With r2SCAN with HSE06's shift, we obtain for amorphous Si75Ti14Ca11 oxide (remark: a learned potential made the glass) a calculated optical band gap (Tauc) of 5.059 eV and a n at 633 nm of 1.591.
Calculations on Fe77P23 glass (at.%) with DFT-r2SCAN (remark: a learned potential made the glass) yield a specific mass of 7.06 g/cc.
Calculations on As37Te35Se28 glass (at.%) with r2SCAN+rVV10 (remark: a learned potential made the glass) yield a gravimetric density of 4.998 g/cc, a Young modulus of 17.957 GPa, an average coordination number Z of 2.410, a mean bond length of 2.561 angstrom and a formation energy of 0.047 eV atom⁻¹.
With r2SCAN with HSE06's shift, we obtain for (SiO2)0.785(P2O5)0.105(SrO)0.11 glass (remark: a learned potential made the glass) a calculated optical band gap (Tauc) of 7.198 eV and a n at 633 nm of 1.507.
Calculations on Co56W13B31 glass (at.%) with DFT-r2SCAN (remark: a learned potential made the glass) yield a gravimetric density of 10.301 g/cc, an average coordination number Z of 11.76, a mean bond length of 2.395 angstrom and a formation energy of 0.015 eV atom⁻¹.
With r2SCAN+rVV10, we obtain for (SiO2)0.701(Y2O3)0.26(B2O3)0.039 glass (remark: a learned potential made the glass) an average Born dynamical charge of boron of 2.15 e, an average Born dynamical charge of oxygen of -1.88 e, an average Born dynamical charge of silicon of 3.22 e and an average Born dynamical charge of yttrium of 3.67 e.
Calculations on (TiO2)0.925(Ta2O5)0.075 glass with r2SCAN+rVV10 (remark: a learned potential made the glass) yield an electronic dielectric constant of 5.45 and an ε(0) of 29.3.
Calculations on (Al2O3)0.527(ZrO2)0.244(TiO2)0.153(HfO2)0.076 glass with r2SCAN+rVV10 (remark: a learned potential made the glass; this method failed its lab check; its conductivities tend to be low) yield a κAF(600 K) of 1.50 W m⁻¹ K⁻¹.
Calculations on amorphous As27Ge12Sb5Se56 with r2SCAN+D3 (remark: a learned potential made the glass) yield a formation energy of -0.091 eV atom⁻¹.
With r2SCAN with HSE06's shift, we obtain for Si38B37H25 glass (2.259 g/cm3) (remark: a learned potential made the glass; this method failed a lab check: refractive index) a n at 633 nm of 3.569.
Calculations on (GeO2)0.61(TiO2)0.39 glass with r2SCAN+rVV10 (remark: a learned potential made the glass) yield a Cahill-Pohl lower limit to the thermal conductivity at 300 K of 0.84 W m⁻¹ K⁻¹, a high-temperature minimum thermal conductivity (Cahill model) of 0.91 W m⁻¹ K⁻¹, a P-wave velocity VP of 4.48 km s⁻¹ and a shear wave velocity of 2.54 km s⁻¹.
Calculations on Mg on In's site in amorphous In2O3 (mean over sites, Fermi level at the valence band's top, against hcp Mg and tetragonal In) with DFT-r2SCAN (remark: the same calculation in HSE06 failed its lab check; a learned potential made the glass) yield an E_form for charge state 0 of -0.48 eV and an E_form for charge state -1 of -0.26 eV.
With DFT-r2SCAN, we obtain for Ta70C30 glass (remark: a learned potential made the glass; this method failed its lab check) a thermal conductivity at 600 K of 8.09 W m⁻¹ K⁻¹.
Calculations on (HfO2)0.765(La2O3)0.148(Al2O3)0.086 glass with r2SCAN with HSE06's shift (remark: a learned potential made the glass) yield a calculated optical band gap (Tauc) of 5.588 eV and a n at 633 nm of 2.025.
Calculations on amorphous Si95Zr5 oxide with r2SCAN+rVV10 (remark: a learned potential made the glass) yield a harmonic cV at 100 K of 0.250 kJ/(kg K), a harmonic cV at 150 K of 0.394 kJ/(kg K), a harmonic cV at 200 K of 0.516 kJ/(kg K), a harmonic cV at 250 K of 0.618 kJ/(kg K), a harmonic cV at 300 K of 0.705 kJ/(kg K) and a harmonic cV at 400 K of 0.837 kJ/(kg K).
Calculations on Ni60B40 glass with DFT-r2SCAN (remark: a learned potential made the glass; this method failed its lab check) yield a sum of electronic and vibrational thermal conductivities at 300 K of 5.23 W m⁻¹ K⁻¹, an electron thermal conductivity at 300 K of 4.34 W m⁻¹ K⁻¹ and a κL(300 K) of 0.89 W m⁻¹ K⁻¹.